PbSiGe3O9 in P-6c2, #188 was studied in DFT-r2SCAN (remark: doubtful: the cell and its end members may not have kept one structure), where its enthalpy of mixing ΔH_mix from the P-6c2 end members PbSi4O9 and PbGe4O9 equals 41.19 meV atom⁻¹.